Relaxed structures from a DFT study of interstitial Mo at the 90° Shockley partial in Si (Fd-3m)

They can include metastable forms and reference structures, such as a clean host or a free molecule. Learned potentials proposed many of the starting structures, and made any amorphous part.

The defect in the dipole's cell (MoSi576), relaxed in r2SCAN:
577
Lattice="18.8433 -18.9121 -0.0004 21.0148 18.9121 -0.0003 0 0 15.3992" pbc="T T T"
Si 16.46 -12.989 0.047
Si 23.082 -12.991 0.044
Si 18.674 -12.201 0.04
Si 25.255 -12.158 0.035
Si 11.928 -9.848 0.034
Si 14.167 -9.047 0
Si 9.706 -5.782 0.046
Si 30.722 5.791 0.043
Si 32.949 6.664 0.046
Si 26.256 9.08 -0.001
Si 21.788 9.851 0
Si 28.496 9.871 0.032
Si 15.169 12.168 0.037
Si 21.754 12.212 0.043
Si 17.342 13.002 0.046
Si 21.006 -16.15 0.106
Si 16.554 -15.349 0.098
Si 7.475 -6.645 0.051
Si 9.696 -3.367 0.068
Si 31.781 -2.888 0.13
Si 5.065 -2.745 0.111
Si 35.357 2.757 0.114
Si 8.647 2.898 0.127
Si 30.729 3.383 0.076
Si 4.339 3.569 0.104
Si 23.969 13 0.052
Si 17.241 15.354 0.105
Si 23.87 15.36 0.097
Si 19.418 16.162 0.107
Si 37.945 -0.393 0.199
Si 2.479 0.405 0.199
Si 4.737 -0.39 0.264
Si 35.687 0.402 0.266
Si 31.343 -0.608 0.537
Si 9.089 0.62 0.533
Si 29.072 -0.628 1.409
Si 11.36 0.628 1.421
Si 15.745 -0.395 1.686
Si 22.414 -0.386 1.748
Si 18.007 0.394 1.747
Si 24.673 0.41 1.688
Si 26.37 -5.926 1.839
Si 26.43 -3.587 1.799
Si 13.15 -3.471 1.821
Si 19.9 -3.541 1.822
Si 28.647 -2.906 1.783
Si 15.45 -2.74 1.815
Si 22.136 -2.735 1.811
Si 18.285 2.744 1.809
Si 24.966 2.758 1.828
Si 11.776 2.91 1.781
Si 20.519 3.549 1.821
Si 27.25 3.492 1.806
Si 13.991 3.595 1.798
Si 14.054 5.933 1.838
Si 27.32 5.884 1.808
Si 15.294 -9.837 1.928
Si 21.946 -9.844 1.915
Si 28.521 -9.798 1.861
Si 17.526 -9.054 1.916
Si 24.142 -9.038 1.904
Si 30.739 -6.787 1.858
Si 17.559 -6.691 1.872
Si 24.164 -6.694 1.861
Si 13.086 -5.851 1.877
Si 19.792 -5.9 1.863
Si 20.629 5.909 1.862
Si 16.259 6.703 1.861
Si 22.862 6.699 1.875
Si 29.606 6.673 1.927
Si 9.686 6.798 1.857
Si 16.282 9.046 1.904
Si 22.902 9.062 1.92
Si 11.904 9.808 1.862
Si 25.134 9.847 1.937
Si 18.478 9.853 1.916
Si 17.693 -16.142 2.031
Si 19.89 -15.349 2.023
Si 13.103 -13.023 1.965
Si 19.786 -12.993 1.972
Si 15.326 -12.208 1.966
Si 21.983 -12.198 1.963
Si 10.811 -9.017 1.957
Si 10.829 -6.614 1.959
Si 32.917 -5.982 1.967
Si 6.317 -5.881 1.982
Si 32.858 -3.65 2.044
Si 6.244 -3.509 2.022
Si 34.986 -2.757 2.04
Si 8.465 -2.646 2.03
Si 31.944 2.672 2.042
Si 5.437 2.77 2.039
Si 34.174 3.519 2.025
Si 7.567 3.661 2.04
Si 7.508 5.992 1.966
Si 29.602 9.057 1.964
Si 18.441 12.208 1.964
Si 25.107 12.219 1.973
Si 20.639 13.003 1.974
Si 20.533 15.359 2.024
Si 22.73 16.153 2.03
Si 1.409 -0.399 2.118
Si 39.014 0.41 2.118
Si 34.618 -0.41 2.214
Si 5.804 0.423 2.213
Si 8.085 -0.309 2.393
Si 32.339 0.33 2.399
Si 12.375 -0.303 3.416
Si 28.033 0.273 3.402
Si 25.736 -0.407 3.588
Si 14.669 0.406 3.586
Si 29.652 -3.745 3.736
Si 16.551 -3.539 3.746
Si 23.198 -3.535 3.74
Si 18.812 -2.752 3.743
Si 25.419 -2.748 3.716
Si 12.026 -2.644 3.738
Si 19.081 -0.402 3.679
Si 21.335 0.405 3.679
Si 14.998 2.749 3.715
Si 21.599 2.755 3.744
Si 17.22 3.539 3.739
Si 23.853 3.542 3.748
Si 10.774 3.757 3.732
Si 18.636 -9.842 3.846
Si 25.226 -9.824 3.834
Si 14.17 -9.047 3.849
Si 20.851 -9.05 3.835
Si 27.422 -9.049 3.788
Si 14.198 -6.665 3.807
Si 20.882 -6.692 3.793
Si 27.426 -6.729 3.769
Si 29.645 -6.051 3.771
Si 16.452 -5.902 3.792
Si 23.097 -5.89 3.782
Si 28.398 2.579 3.768
Mo 28.462 5.04 3.828
Si 17.324 5.895 3.781
Si 23.972 5.895 3.787
Si 10.78 6.062 3.77
Si 12.999 6.739 3.768
Si 19.538 6.699 3.792
Si 26.21 6.68 3.805
Si 13.003 9.059 3.789
Si 19.572 9.057 3.836
Si 15.199 9.834 3.834
Si 21.787 9.851 3.847
Si 16.551 -15.35 3.948
Si 16.455 -12.99 3.9
Si 23.083 -12.991 3.894
Si 18.67 -12.202 3.891
Si 25.255 -12.158 3.884
Si 11.926 -9.838 3.881
Si 7.475 -6.643 3.903
Si 9.707 -5.782 3.897
Si 9.696 -3.367 3.918
Si 30.72 3.343 3.949
Si 30.78 5.83 3.884
Si 32.99 6.672 3.892
Si 26.273 9.056 3.852
Si 28.495 9.877 3.883
Si 15.169 12.168 3.886
Si 21.754 12.212 3.892
Si 17.342 13.002 3.895
Si 23.969 13.001 3.902
Si 23.869 15.36 3.947
Si 21.006 -16.151 3.956
Si 31.776 -2.88 3.98
Si 5.066 -2.746 3.961
Si 37.943 -0.393 4.05
Si 2.479 0.404 4.049
Si 35.354 2.757 3.964
Si 8.647 2.898 3.977
Si 4.339 3.569 3.953
Si 17.241 15.355 3.955
Si 19.418 16.162 3.957
Si 4.737 -0.39 4.114
Si 35.685 0.402 4.116
Si 31.33 -0.599 4.385
Si 9.09 0.619 4.383
Si 29.063 -0.613 5.276
Si 11.36 0.628 5.271
Si 15.745 -0.396 5.536
Si 24.67 0.402 5.539
Si 26.432 -3.586 5.65
Si 28.646 -2.897 5.634
Si 22.411 -0.39 5.598
Si 18.007 0.394 5.598
Si 11.777 2.91 5.631
Si 13.991 3.595 5.648
Si 28.52 -9.798 5.711
Si 30.738 -6.789 5.707
Si 17.559 -6.692 5.723
Si 24.164 -6.694 5.712
Si 13.085 -5.853 5.727
Si 19.791 -5.901 5.713
Si 26.37 -5.924 5.689
Si 13.149 -3.472 5.671
Si 19.899 -3.543 5.672
Si 15.45 -2.741 5.665
Si 22.134 -2.738 5.661
Si 18.285 2.743 5.661
Si 24.959 2.748 5.658
Si 27.254 3.44 5.705
Si 20.52 3.549 5.674
Si 14.054 5.934 5.688
Si 20.633 5.909 5.711
Si 16.26 6.703 5.711
Si 22.868 6.698 5.715
Si 9.686 6.798 5.706
Si 11.904 9.807 5.711
Si 13.097 -13.021 5.842
Si 19.786 -12.993 5.822
Si 15.321 -12.207 5.82
Si 21.983 -12.198 5.812
Si 15.293 -9.837 5.78
Si 21.946 -9.844 5.765
Si 17.525 -9.054 5.766
Si 10.811 -9.023 5.809
Si 24.142 -9.037 5.754
Si 10.828 -6.618 5.809
Si 32.916 -5.981 5.815
Si 6.318 -5.881 5.835
Si 27.295 5.875 5.789
Si 7.508 5.992 5.816
Si 29.604 6.645 5.815
Si 16.282 9.047 5.754
Si 29.605 9.04 5.797
Si 22.903 9.061 5.764
Si 25.134 9.847 5.775
Si 18.479 9.854 5.765
Si 18.441 12.208 5.813
Si 25.107 12.219 5.819
Si 20.639 13.003 5.823
Si 17.693 -16.142 5.88
Si 19.89 -15.348 5.872
Si 32.856 -3.649 5.891
Si 6.244 -3.51 5.873
Si 34.986 -2.758 5.89
Si 8.466 -2.646 5.88
Si 31.958 2.668 5.902
Si 5.438 2.77 5.888
Si 34.181 3.522 5.88
Si 7.567 3.661 5.89
Si 20.533 15.359 5.874
Si 22.73 16.153 5.88
Si 1.409 -0.398 5.968
Si 39.015 0.41 5.968
Si 34.617 -0.411 6.066
Si 5.804 0.423 6.063
Si 8.085 -0.309 6.242
Si 32.336 0.323 6.248
Si 12.375 -0.304 7.266
Si 28.048 0.316 7.272
Si 25.753 -0.394 7.438
Si 14.669 0.405 7.436
Si 19.082 -0.401 7.529
Si 21.337 0.406 7.529
Si 27.422 -9.05 7.638
Si 20.885 -6.689 7.642
Si 27.425 -6.73 7.618
Si 29.644 -6.053 7.62
Si 16.451 -5.902 7.643
Si 23.099 -5.886 7.632
Si 29.65 -3.748 7.584
Si 16.551 -3.539 7.596
Si 23.203 -3.529 7.589
Si 18.813 -2.752 7.593
Si 25.425 -2.738 7.566
Si 12.025 -2.645 7.588
Si 14.998 2.749 7.565
Si 28.409 2.652 7.606
Si 21.607 2.756 7.594
Si 17.22 3.539 7.589
Si 23.869 3.54 7.597
Si 10.773 3.758 7.582
Si 17.326 5.895 7.631
Si 23.957 5.902 7.641
Si 10.78 6.063 7.619
Si 12.999 6.739 7.617
Si 19.541 6.699 7.641
Si 13.002 9.059 7.638
Si 23.083 -12.991 7.744
Si 18.672 -12.201 7.741
Si 25.256 -12.158 7.734
Si 11.926 -9.85 7.732
Si 18.638 -9.841 7.696
Si 25.226 -9.824 7.684
Si 14.166 -9.049 7.699
Si 20.853 -9.048 7.685
Si 14.197 -6.667 7.657
Si 9.706 -5.785 7.747
Si 30.717 5.783 7.739
Si 26.206 6.687 7.697
Si 19.573 9.058 7.685
Si 26.259 9.07 7.7
Si 15.199 9.835 7.683
Si 21.789 9.85 7.695
Si 28.5 9.86 7.73
Si 15.169 12.169 7.735
Si 21.755 12.211 7.741
Si 17.342 13.002 7.745
Si 23.969 13 7.75
Si 21.006 -16.15 7.806
Si 16.556 -15.348 7.799
Si 16.457 -12.988 7.751
Si 7.476 -6.652 7.752
Si 9.696 -3.369 7.768
Si 31.777 -2.889 7.83
Si 5.066 -2.745 7.811
Si 35.361 2.757 7.816
Si 8.647 2.898 7.827
Si 30.731 3.377 7.787
Si 4.339 3.569 7.803
Si 32.945 6.662 7.752
Si 17.241 15.354 7.804
Si 23.87 15.36 7.796
Si 19.417 16.162 7.806
Si 37.944 -0.393 7.899
Si 2.479 0.405 7.898
Si 4.737 -0.39 7.964
Si 35.686 0.401 7.966
Si 31.333 -0.611 8.238
Si 9.089 0.62 8.233
Si 29.063 -0.622 9.125
Si 11.36 0.628 9.12
Si 15.745 -0.396 9.386
Si 22.416 -0.386 9.448
Si 18.007 0.395 9.448
Si 24.678 0.405 9.389
Si 26.37 -5.924 9.539
Si 26.432 -3.585 9.499
Si 13.149 -3.472 9.521
Si 19.901 -3.541 9.522
Si 28.648 -2.903 9.484
Si 15.45 -2.741 9.514
Si 22.138 -2.735 9.511
Si 18.286 2.744 9.511
Si 24.976 2.75 9.517
Si 11.776 2.91 9.481
Si 20.522 3.549 9.523
Si 27.278 3.478 9.533
Si 13.991 3.595 9.498
Si 14.054 5.934 9.537
Si 15.294 -9.837 9.629
Si 21.947 -9.843 9.615
Si 28.521 -9.798 9.561
Si 17.525 -9.054 9.616
Si 24.143 -9.037 9.604
Si 30.738 -6.788 9.557
Si 17.559 -6.691 9.572
Si 24.165 -6.693 9.561
Si 13.085 -5.853 9.577
Si 19.793 -5.9 9.563
Si 20.629 5.908 9.563
Si 27.349 5.857 9.592
Si 16.26 6.703 9.56
Si 22.862 6.7 9.575
Si 9.686 6.798 9.556
Si 16.283 9.047 9.603
Si 22.899 9.064 9.616
Si 11.905 9.808 9.561
Si 18.479 9.854 9.615
Si 25.13 9.851 9.633
Si 17.695 -16.141 9.731
Si 19.892 -15.348 9.723
Si 13.092 -13.016 9.682
Si 19.787 -12.992 9.672
Si 15.319 -12.208 9.669
Si 21.984 -12.197 9.662
Si 10.815 -9.023 9.659
Si 10.827 -6.619 9.659
Si 32.917 -5.983 9.666
Si 6.318 -5.884 9.683
Si 32.857 -3.651 9.742
Si 6.244 -3.511 9.723
Si 34.986 -2.759 9.74
Si 8.465 -2.647 9.729
Si 31.963 2.658 9.742
Si 5.437 2.77 9.738
Si 34.183 3.524 9.727
Si 7.567 3.661 9.739
Si 7.508 5.993 9.665
Si 29.603 6.63 9.654
Si 29.612 9.035 9.657
Si 18.441 12.208 9.663
Si 25.106 12.222 9.67
Si 20.639 13.003 9.672
Si 20.533 15.359 9.723
Si 22.729 16.155 9.728
Si 1.408 -0.398 9.817
Si 39.015 0.411 9.817
Si 34.62 -0.412 9.915
Si 5.804 0.424 9.912
Si 8.085 -0.31 10.092
Si 32.339 0.319 10.096
Si 12.374 -0.304 11.116
Si 28.05 0.313 11.119
Si 25.755 -0.395 11.289
Si 14.668 0.405 11.286
Si 29.651 -3.749 11.435
Si 16.553 -3.538 11.445
Si 23.204 -3.529 11.44
Si 18.814 -2.75 11.442
Si 25.426 -2.739 11.416
Si 12.025 -2.645 11.438
Si 19.084 -0.399 11.379
Si 21.34 0.408 11.379
Si 14.998 2.749 11.414
Si 21.611 2.76 11.444
Si 17.22 3.539 11.439
Si 23.875 3.547 11.449
Si 10.773 3.758 11.431
Si 18.638 -9.841 11.546
Si 25.226 -9.824 11.533
Si 14.169 -9.047 11.549
Si 20.853 -9.047 11.535
Si 27.423 -9.049 11.488
Si 14.198 -6.666 11.507
Si 20.885 -6.689 11.492
Si 27.425 -6.729 11.468
Si 29.645 -6.053 11.471
Si 16.453 -5.901 11.492
Si 23.1 -5.885 11.481
Si 28.401 2.654 11.451
Si 17.323 5.896 11.48
Si 23.973 5.91 11.494
Si 10.78 6.062 11.469
Si 12.999 6.739 11.467
Si 19.537 6.7 11.492
Si 26.227 6.678 11.512
Si 13.003 9.059 11.488
Si 19.571 9.058 11.535
Si 15.2 9.834 11.534
Si 21.786 9.852 11.546
Si 16.556 -15.348 11.648
Si 16.457 -12.988 11.599
Si 23.084 -12.99 11.593
Si 18.672 -12.201 11.59
Si 25.256 -12.157 11.584
Si 11.93 -9.848 11.583
Si 7.475 -6.653 11.602
Si 9.706 -5.785 11.597
Si 9.695 -3.369 11.617
Si 30.73 3.381 11.627
Si 30.722 5.798 11.594
Si 32.952 6.665 11.601
Si 26.258 9.06 11.552
Si 28.497 9.859 11.583
Si 15.17 12.167 11.585
Si 21.753 12.212 11.591
Si 17.343 13.001 11.595
Si 23.967 13.004 11.599
Si 23.868 15.363 11.645
Si 21.007 -16.15 11.656
Si 31.777 -2.887 11.68
Si 5.065 -2.744 11.66
Si 37.945 -0.393 11.749
Si 2.479 0.405 11.748
Si 35.36 2.758 11.665
Si 8.647 2.898 11.677
Si 4.339 3.569 11.653
Si 17.242 15.354 11.654
Si 19.418 16.162 11.656
Si 4.737 -0.389 11.813
Si 35.687 0.402 11.815
Si 31.334 -0.609 12.087
Si 9.089 0.62 12.082
Si 29.064 -0.618 12.975
Si 11.36 0.628 12.97
Si 15.745 -0.395 13.235
Si 24.68 0.406 13.239
Si 26.433 -3.584 13.35
Si 28.649 -2.9 13.334
Si 22.417 -0.385 13.298
Si 18.007 0.395 13.297
Si 11.776 2.91 13.33
Si 13.99 3.596 13.347
Si 28.521 -9.798 13.41
Si 30.74 -6.79 13.406
Si 17.56 -6.69 13.422
Si 24.165 -6.692 13.411
Si 13.085 -5.852 13.427
Si 19.793 -5.899 13.412
Si 26.371 -5.923 13.389
Si 13.149 -3.472 13.371
Si 19.901 -3.54 13.371
Si 15.45 -2.741 13.364
Si 22.138 -2.734 13.361
Si 18.286 2.744 13.36
Si 24.977 2.751 13.371
Si 20.523 3.55 13.372
Si 27.28 3.48 13.386
Si 14.053 5.934 13.388
Si 20.629 5.909 13.411
Si 27.348 5.86 13.425
Si 16.259 6.703 13.411
Si 22.861 6.702 13.42
Si 9.686 6.798 13.406
Si 11.905 9.807 13.411
Si 13.095 -13.016 13.53
Si 19.788 -12.992 13.52
Si 15.321 -12.208 13.518
Si 21.985 -12.197 13.512
Si 15.294 -9.837 13.479
Si 21.947 -9.843 13.465
Si 17.526 -9.053 13.466
Si 10.815 -9.022 13.508
Si 24.143 -9.036 13.453
Si 10.828 -6.617 13.51
Si 32.918 -5.983 13.516
Si 6.317 -5.88 13.531
Si 7.508 5.992 13.515
Si 29.603 6.632 13.508
Si 16.282 9.047 13.454
Si 29.611 9.037 13.51
Si 22.898 9.066 13.467
Si 18.479 9.854 13.466
Si 25.128 9.858 13.477
Si 18.441 12.208 13.514
Si 25.105 12.227 13.517
Si 20.639 13.003 13.523
Si 17.694 -16.142 13.58
Si 19.891 -15.348 13.573
Si 32.859 -3.652 13.591
Si 6.243 -3.509 13.571
Si 34.987 -2.759 13.589
Si 8.465 -2.646 13.579
Si 31.96 2.661 13.588
Si 5.437 2.77 13.588
Si 34.181 3.524 13.575
Si 7.566 3.661 13.589
Si 20.533 15.359 13.573
Si 22.73 16.153 13.58
Si 1.409 -0.398 13.667
Si 39.015 0.411 13.667
Si 34.621 -0.412 13.764
Si 5.804 0.424 13.762
Si 8.084 -0.309 13.942
Si 32.341 0.322 13.944
Si 12.374 -0.303 14.965
Si 28.049 0.318 14.968
Si 25.754 -0.393 15.141
Si 14.669 0.406 15.135
Si 19.083 -0.4 15.228
Si 21.338 0.408 15.229
Si 27.423 -9.05 15.337
Si 20.885 -6.689 15.342
Si 27.426 -6.73 15.318
Si 29.646 -6.054 15.319
Si 16.452 -5.902 15.342
Si 23.099 -5.885 15.331
Si 29.654 -3.749 15.283
Si 16.552 -3.539 15.295
Si 23.203 -3.529 15.289
Si 18.813 -2.751 15.292
Si 25.425 -2.737 15.266
Si 12.025 -2.644 15.288
Si 14.997 2.749 15.263
Si 28.408 2.659 15.306
Si 21.609 2.758 15.293
Si 17.22 3.539 15.288
Si 23.871 3.546 15.301
Si 10.773 3.758 15.281
Si 17.324 5.895 15.33
Si 23.96 5.908 15.342
Si 10.78 6.063 15.319
Si 12.999 6.739 15.318
Si 19.538 6.699 15.342
Si 26.207 6.702 15.326
Si 13.003 9.059 15.338
Si 18.638 -9.841 15.396
Si 25.226 -9.824 15.383
Si 20.853 -9.048 15.385
Si 14.198 -6.666 15.356
Si 19.573 9.058 15.386
Si 15.199 9.834 15.384
